Calculated properties

crystal  space group  method  result
hexagonal FeCo₃  P6̄m2, #187  PBE  net spin moment 1.81 μ_B/atom
rhombohedral VTlC₂  R3m, #160  PBE  mass density 7.831 g/cm^3; ⟨d_NN⟩ 1.980 Å; a-axis length 3.477 Å; c 16.97 Å; average distance from the Tl site to its 4 nearest neighbors 2.308 Å